When PbSb2O6-type calcium metaantimonate (11-20) (10.5 Å slab) is calculated with HSE06@PBE, the ionization energy is 8.56 eV.

We ran PBEsol+D3(BJ) on monoclinic Sb4Se3Te3 (010) in C2/m, monoclinic (6.2 Å slab) (remark: doubtful: it includes the strain energy of another functional's geometry) and found that its surface energy is 0.79 J/m2.

We ran PBE on orthorhombic ZrTiSi2 (100) in Pmn2_1, orthorhombic (5.6 Å slab) and found that its surface energy is 1.82 J/m2.

When rhombohedral MgZnO2 (11-20) in R3m, rhombohedral (6.5 Å slab) is calculated with PET-OMAD-S (machine-learned potential), the surface energy is 1.23 J/m2.